DFT results

SrPdNpSe3 (space group P21/m)
functional: r²SCAN+rVV10
net magnetic moment μ: 0.58 Bohr magnetons per atom

LaIn (space group Pmma)
functional: r2SCAN
per-atom electron population of the occupied La(5d) states: 2.2
barycentre of the filled part of the La 5d band referenced to the Fermi energy: -1.75 eV
per-atom electron population of the occupied La(4f) states: 0.1
barycentre of the filled part of the La 4f band referenced to the Fermi energy: -1.04 eV
per-atom electron population of the occupied In(5s) states: 1.2
barycentre of the filled part of the In 5s band referenced to the Fermi energy: -5.41 eV

Ba2YPtO6 (space group Fm-3m)
functional: r2SCAN
K0: 148 GPa

MgHfTa (space group Cmme)
functional: r2SCAN
CIELAB lightness L*: 82
CIE a*: 1
b* (CIELAB color): 4
CIE 1976 a,b chroma: 4